Simulation summary

PET-MAD-S 1.6 (machine-learned potential) run on Ga4 In4 N12 Sc1 Y3 in P3m1, #156 finished: elastic stiffness c11 = 287.3 GPa, elastic stiffness c12 = 189.7 GPa, elastic stiffness c13 = 95.03 GPa, elastic stiffness c33 = 375.2 GPa, elastic stiffness c44 = 76.08 GPa
PET-OMat-S (machine-learned potential) run on Co1 Hf1 Si2 W1 in I-4m2, #119 finished: elastic stiffness c11 = 168.5 GPa, elastic stiffness c12 = 196.8 GPa, elastic stiffness c13 = 155.5 GPa, elastic stiffness c33 = 299.6 GPa, elastic stiffness c44 = 32.02 GPa
r²SCAN run on K1 Li1 Na2 O2 in I4mm, #107 (remark: doubtful: the cell is unstable against strain in DFT) finished: elastic stiffness c11 = 68.73 GPa, elastic stiffness c12 = 2.14 GPa, elastic stiffness c13 = 26.76 GPa, elastic stiffness c33 = 70.03 GPa, elastic stiffness c44 = -6.33 GPa
LDA run on nickel finished: elastic stiffness c11 = 360.9 GPa, elastic stiffness c12 = 216.8 GPa, elastic stiffness c44 = 166.2 GPa, Hill-averaged Poisson ratio = 0.305, isotropic aggregate VP = 6.582 km/s, shear sound speed (polycrystalline) = 3.488 km/s; vs experiment: C11 250.8 GPa (single crystal, 298 K), C12 150.8 GPa (fcc, 0 K), C44 123.5 GPa (single crystal, 298 K), Poisson's ratio 0.312 (fcc), longitudinal speed of sound 5700 m/s (293 K), transverse speed of sound 2.96 km/s (polycrystal, 293 K)
PET-OMat-S (machine-learned potential) run on MnNiAlSn in F-43m finished: elastic stiffness c11 = 47.05 GPa, elastic stiffness c12 = 105.3 GPa, elastic stiffness c44 = 23.32 GPa
PET-MAD-S 1.6 (machine-learned potential) run on LaYNi2S6 in P4/mmm finished: elastic stiffness c11 = -25.70 GPa, elastic stiffness c12 = 278.4 GPa, elastic stiffness c13 = 73.74 GPa, elastic stiffness c33 = 171.4 GPa, elastic stiffness c44 = -10.53 GPa
GGA-PBE run on B2 NbRu in Pm-3m, #221 (remark: doubtful: the cell is unstable against strain in DFT) finished: elastic stiffness c11 = 136.7 GPa, elastic stiffness c12 = 286.6 GPa, elastic stiffness c44 = 70.80 GPa
PET-OMAD-S (machine-learned potential) run on In1 O2 Ta1 in R-3m, #166 finished: elastic stiffness c11 = 147.0 GPa, elastic stiffness c12 = 79.09 GPa, elastic stiffness c13 = -9.03 GPa, elastic stiffness c33 = 11.14 GPa, elastic stiffness c44 = -4.66 GPa
SevenNet-0 (machine-learned potential) run on Ag2 Ga1 Pt1 in F-43m, #216 finished: elastic stiffness c11 = 113.3 GPa, elastic stiffness c12 = 124.2 GPa, elastic stiffness c44 = 2.59 GPa
GGA-PBE run on titanium(IV) oxide in P4_2/nmc, #137 (remark: doubtful: the cell is unstable against strain in DFT) finished: elastic stiffness c11 = 204.3 GPa, elastic stiffness c12 = 356.1 GPa, elastic stiffness c13 = 55.27 GPa, elastic stiffness c33 = 116.7 GPa, elastic stiffness c44 = -136.0 GPa
SevenNet-l3i5 (machine-learned potential) run on Sr2PbNbO6 in P4/mmm finished: elastic stiffness c11 = 229.2 GPa, elastic stiffness c12 = 56.84 GPa, elastic stiffness c13 = 37.35 GPa, elastic stiffness c33 = 203.0 GPa, elastic stiffness c44 = -187.2 GPa
r²SCAN run on Ru in Im-3m (remark: doubtful: the cell is unstable against strain in DFT) finished: elastic stiffness c11 = 65.82 GPa, elastic stiffness c12 = 428.6 GPa, elastic stiffness c44 = 190.5 GPa
PET-OMat-S (machine-learned potential) run on Ge1 Sc2 Si1 V2 in P4mm, #99 finished: elastic stiffness c11 = 122.2 GPa, elastic stiffness c12 = 129.8 GPa, elastic stiffness c13 = 70.49 GPa, elastic stiffness c33 = 214.4 GPa, elastic stiffness c44 = 65.68 GPa
PET-MAD-S 1.6 (machine-learned potential) run on Ag1 Br1 F1 Na1 in R3m, #160 finished: elastic stiffness c11 = 40.07 GPa, elastic stiffness c12 = 40.99 GPa, elastic stiffness c13 = 27.74 GPa, elastic stiffness c33 = 44.60 GPa, elastic stiffness c44 = -2.30 GPa
PET-OMat-S (machine-learned potential) run on Co3 Ni1 V8 in Pm-3m, #221 finished: elastic stiffness c11 = 185.3 GPa, elastic stiffness c12 = 142.9 GPa, elastic stiffness c44 = -9.81 GPa
MACE-MPA-0 (machine-learned potential) run on Ag1 Ga1 Mn1 Pt1 in F-43m, #216 finished: elastic stiffness c11 = 135.0 GPa, elastic stiffness c12 = 138.1 GPa, elastic stiffness c44 = 64.15 GPa